First-principles data

| Compound | Symmetry | Functional | Remark | E − EWZ [meV atom⁻¹] |
|---|---|---|---|---|
| cubic aluminum nitride | F-43m, no. 216 | DFT-LDA | - | 22.57 |
| gallium(III) nitride | P6_3/mmc, no. 194 | GGA-PBEsol | doubtful: it includes the strain energy of another functional's geometry | 575.1 |